Simulation summary

## Ti2V4O9 (P-3c1)
r²SCAN+U with the gap of HSE06, with independent particles results
film's extinction coefficient k at 365 nm: 0.29
film's refractive index n at 365 nm: 1.65

## FeB2 (Pnma)
r²SCAN with the gap of HSE06, with independent particles results
film's extinction coefficient k at 365 nm: 2.70
film's refractive index n at 365 nm: 3.57

## Ni-diopside (CaNiSi2O6)
r²SCAN+U with the gap of HSE06, with independent particles results
film's extinction coefficient k at 365 nm: 0.00
film's refractive index n at 365 nm: 1.76

## Ca2Hf3O8 (C2/m)
r²SCAN with the gap of HSE06, with independent particles results
film's extinction coefficient k at 365 nm: 0.00
film's refractive index n at 365 nm: 1.96

## Ho2CdH2 (I4/mmm)
r²SCAN, with independent particles results
film's extinction coefficient k at 365 nm: 2.22
film's refractive index n at 365 nm: 1.83

## Y3CuO6 (P-1)
r²SCAN+U with the gap of HSE06, with independent particles results
film's extinction coefficient k at 365 nm: 0.81
film's refractive index n at 365 nm: 2.37

## SrPd4Ag8 (I4/mmm)
r²SCAN, with independent particles results
film's extinction coefficient k at 365 nm: 2.25
film's refractive index n at 365 nm: 1.61

## GeTe2 (R-3m)
r²SCAN, with independent particles results
film's extinction coefficient k at 365 nm: 2.69
film's refractive index n at 365 nm: 2.67

## ZrBi (Cmcm)
r²SCAN, with independent particles results
film's extinction coefficient k at 365 nm: 2.62
film's refractive index n at 365 nm: 3.16

## CaRhP (Pnma)
r²SCAN+rVV10, with independent particles results
film's extinction coefficient k at 365 nm: 1.79
film's refractive index n at 365 nm: 2.51

## BiSc3Te2 (R-3m)
r²SCAN+rVV10, with independent particles results
film's extinction coefficient k at 365 nm: 1.61
film's refractive index n at 365 nm: 2.81

## NaHgIn (P-6m2)
r²SCAN, with independent particles results
film's extinction coefficient k at 365 nm: 3.01
film's refractive index n at 365 nm: 1.35

## TcSi (P213)
r²SCAN, with independent particles results
film's extinction coefficient k at 365 nm: 2.36
film's refractive index n at 365 nm: 3.19

## NaCu2O2 (Pnma)
r²SCAN with the gap of HSE06, with independent particles results
film's extinction coefficient k at 365 nm: 0.44
film's refractive index n at 365 nm: 2.60

## Ti3PtC2 (P63/mmc)
r²SCAN, with independent particles results
film's extinction coefficient k at 365 nm: 2.55
film's refractive index n at 365 nm: 2.82

## pyrochlore Tl2Ru2O7
r²SCAN with the gap of HSE06, with independent particles results
film's extinction coefficient k at 365 nm: 1.53
film's refractive index n at 365 nm: 2.52

## 1T-TiTe2 (P-3m1)
r²SCAN+D4, with independent particles results
film's extinction coefficient k at 365 nm: 2.19
film's refractive index n at 365 nm: 2.74

## double perovskite Ba2ZnOsO6
r²SCAN, with independent particles results
film's extinction coefficient k at 365 nm: 0.96
film's refractive index n at 365 nm: 2.48

## chalcopyrite ZnSnAs2 (I-42d)
r²SCAN+rVV10 with the gap of HSE06, with independent particles results
film's extinction coefficient k at 365 nm: 1.34
film's refractive index n at 365 nm: 3.41

## SrFeIrO6 (P312)
r²SCAN with the gap of HSE06, with independent particles results
film's extinction coefficient k at 365 nm: 1.01
film's refractive index n at 365 nm: 2.56

## HfZn (Pm-3m)
r²SCAN, with independent particles results
film's extinction coefficient k at 365 nm: 2.57
film's refractive index n at 365 nm: 2.23

## L12 YPt3 (Pm-3m)
r²SCAN, with independent particles results
film's extinction coefficient k at 365 nm: 3.06
film's refractive index n at 365 nm: 2.19

## Sc5Rh2In4 (Pbam)
r²SCAN, with independent particles results
film's extinction coefficient k at 365 nm: 2.46
film's refractive index n at 365 nm: 2.38

## Y6C3Te2 (C2/m)
r²SCAN, with independent particles results
film's extinction coefficient k at 365 nm: 1.37
film's refractive index n at 365 nm: 2.73